Calculated properties

At the PBE level, the lead aluminum niobium oxide Pb2AlNbO6 (P4/mmm, tetragonal) shows a hole mass (harmonic mean over directions) of 0.456 m_e.
According to r²SCAN, the copper tin sulfide Cu2SnS3 (Cm, monoclinic) (Cm ordered phase) has a density of 4.713 g/cm³, a mean distance to the nearest neighbour of 2.305 Å, a lattice constant a of 6.667 Å, a lattice constant b of 11.54 Å, a lattice constant c of 6.642 Å and a β of the conventional cell of 109.4 °. As measured, Cu2SnS3 (cubic, F-43m) has a density of 4.68 g/cm³ (directly measured).
According to GW (G0W0 from PBE), the bismuth telluride Bi2Te3 (R-3m, rhombohedral) (+1% (0001) biaxial strain, out-of-plane dimension fixed) has a theoretical smallest direct gap of 0.445 eV. Experimentally, unstrained Bi2Te3 (R-3m) has a smallest direct gap of 0.18 eV.
According to PBEsol, monoclinic WO3 (P21/c) (+2.4% shear strain between [010] and [100]) (remark: doubtful: the cells may differ in a second way, such as a distortion that only some of them made, so their differences needn't come from the stated change) has a theoretical band gap of 1.42 eV. When unstrained WO3 (P21/c) is measured, the band gap is 2.8 eV (approximate).
According to PBE, MnFeC2O6 (R-3) (+1.5% biaxial strain in the (0001) plane) has a volume of 10.4 Å³ per atom.
At the PBE level, the rubidium potassium manganese arsenide Rb6KMnAs4 (Pmn2_1, orthorhombic) shows a lattice constant a of 10.82 Å, a lattice constant b of 9.444 Å and a lattice constant c of 8.746 Å.
According to Tersoff (force field), Si3C (R3m, rhombohedral) (uniaxially strained by -3% along [0001], zero transverse strain) has an energy relative to the unstrained cell of 13.74 meV/atom and a uniaxial stress, positive in tension of -10.36 GPa.
At the PBE level, the tantalum vanadium gallium germanide Ta3V3GaGe (R3, rhombohedral) shows a density of states within about 0.2 eV of the Fermi level of 1.493 states/eV per atom.